At the DFT (r2SCAN) level, Co2Ge2STe3 (space group R3m) (remark: without LO-TO splitting) shows a top optical phonon of 302 cm⁻¹.
According to SevenNet-0 (machine-learned potential), Tl2SiSe3 (space group P-1) (-2.4% biaxial strain in the (001) plane, other dimensions held) (remark: without LO-TO splitting) has a top optical phonon of 397 cm⁻¹.
At the PET-OMat-S (machine-learned potential) level, CaMg2Ag3 (space group P4/mmm) (remark: without LO-TO splitting) shows a top optical phonon of 217 cm⁻¹.
According to r2SCAN+D3(BJ), W<sub>2</sub>Mo<sub>2</sub>S<sub>7</sub>Se (space group P3m1, no. 156) (+0.75% isotropic strain within the (0001) plane) (remark: without LO-TO splitting) has a top optical phonon of 468 cm⁻¹.